First-principles data

TaSi3C4 [P3m1], +0.8% uniaxial strain along [11-20] by DFT-PBEsol => length of lattice vector c 21.11 angstrom, mass density 5.750 g cm⁻³, nearest-neighbor distance averaged over all atoms 1.928 angstrom, minimum first-shell distance around Si 1.892 angstrom, distance from silicon to the furthest atom in its first coordination sphere 1.919 angstrom, average transverse strain -0.155 %